| compound | system | method | remark | result |
|---|---|---|---|---|
| isolated slab with 8 metal-atom layers built from bulk ferroelectric Pca21 Hf0.5Zr0.5O2 in the (011) orientation | spontaneous polarization along c, Hf/Zr/Hf/Zr plane sequence, 1 OH⁻/37 Å² added to the + face, 1 H⁺/37 Å² to the − face | HSE06 on r2SCAN+rVV10 geometries | not checked against measurements; the bare film is only metastable | E_ads per charge pair put on the faces of the bare film by taking up H2O (negative if favourable) -2.582 eV |
| freestanding (100)-oriented antipolar Pbca HfO2 thin film with a thickness of 6 cation layers | NH3 adsorbed on both surfaces at 2 per 26 Å² each, indexed to lattice parameters 10.0, 5.2 and 5.0 Å | HSE06 on r2SCAN+rVV10 geometries | not checked against measurements; the bare film is only metastable | energy of adsorption on the initially bare film, per NH3 (negative when energetically favoured) -1.077 eV |